We ran r2SCAN+rVV10 on the (102) surface of NaAcS2 in I41/amd (remark: perhaps lowered by a distortion) and found that its E_surf is 0.65 J/m².

When the (001) facet of Sr2AuIn5 in Cmcm is calculated with DFT (r2SCAN), the E_surf is 0.61 J/m².

When the (100) facet of Bi2TiO5 in Cmc21 is calculated with DFT (r2SCAN), the E_surf is 0.75 J/m².

When the (211) surface of VRh8 in I4/mmm is calculated with DFT (r2SCAN), the E_surf is 2.56 J/m².

When the (151) facet of Co3Ga2Ge in Cmmm is calculated with DFT (r2SCAN), the E_surf is 1.49 J/m².

We ran DFT (r2SCAN) on the (130) facet of RbGd2CuTe4 in Cmcm and found that its E_surf is 0.33 J/m².

When the (101) facet of SrCaTi2O6 in Cmcm is calculated with DFT (r2SCAN), the E_surf is 1.09 J/m².

We ran DFT (r2SCAN) on the (01-15) facet of Hf3ZrC2 in R-3m and found that its E_surf is 2.43 J/m².

When the (11-20) facet of SbTeBr in P3m1 is calculated with r2SCAN+rVV10 (remark: perhaps lowered by a distortion), the E_surf is 0.41 J/m².

When the (01-18) facet of Cu3Ti3S8 in R-3m is calculated with DFT (r2SCAN), the E_surf is 0.46 J/m².

When the (101) facet of cementite (Fe3C) is calculated with DFT (r2SCAN), the E_surf is 2.30 J/m².

We ran DFT (r2SCAN) on the (151) facet of Y3Ni2Ga7 in Cmmm (no spin) and found that its E_surf is 1.27 J/m².

We ran DFT (r2SCAN) on the (0001) facet of Ru5ZnSi4 in R-3m and found that its E_surf is 2.17 J/m².

When the (10-10) surface of K3Sb in P63/mmc is calculated with DFT (r2SCAN), the E_surf is 0.21 J/m².

We ran r2SCAN+rVV10 on the (010) facet of BaHgS2 in Pmc21 and found that its E_surf is 0.62 J/m².

We ran r2SCAN+U+rVV10 on the (010) facet of Ti3SnO8 in P2 and found that its E_surf is 1.56 J/m².

When the (201) facet of Hf2Ti2C3 in C2/m is calculated with DFT (r2SCAN), the E_surf is 2.34 J/m².

When the (010) facet of KAuO2 in Pmmm is calculated with DFT (r2SCAN), the E_surf is 0.29 J/m².

When the (110) facet of Ag2GaAlS4 in I-4 is calculated with DFT (r2SCAN), the E_surf is 0.52 J/m².

We ran r2SCAN+rVV10 on the (11-20) facet of ZnAlSbTe in R3m and found that its E_surf is 0.60 J/m².

We ran r2SCAN+rVV10 on the (031) facet of Bi2O2S in Pnnm and found that its E_surf is 0.69 J/m².

When the (01-11) surface of V4Al2CN in P-3m1 is calculated with DFT (r2SCAN), the E_surf is 2.35 J/m².

We ran DFT (r2SCAN) on the (01-15) facet of Fe6CoGe in R3m and found that its E_surf is 2.24 J/m².

When the (001) facet of In2BiP in I-42d is calculated with r2SCAN+rVV10, the E_surf is 0.69 J/m².

When the (101) facet of Sr-åkermanite (Sr2MgSi2O7) is calculated with DFT (r2SCAN), the E_surf is 1.07 J/m².

We ran r2SCAN+rVV10 on the (011) facet of BaCaMgP2 in Cmc21 and found that its E_surf is 0.91 J/m².

When the (110) facet of Ga4SnSb2Se in I-42m is calculated with r2SCAN+rVV10, the E_surf is 0.65 J/m².

We ran DFT (r2SCAN) on the (01-18) facet of rhombohedral LaFeO3 and found that its E_surf is 1.26 J/m².

When the (011) facet of La2Ni2Ge in Immm (no spin) is calculated with DFT (r2SCAN), the E_surf is 0.99 J/m².

When the (221) facet of cubic perovskite LaTiO3 is calculated with DFT (r2SCAN), the E_surf is 1.33 J/m².

We ran DFT (r2SCAN) on the (310) facet of A15 V3Ge and found that its E_surf is 2.36 J/m².

We ran r2SCAN+rVV10 on the (0001) facet of YInTe2 in R-3m and found that its E_surf is 0.27 J/m².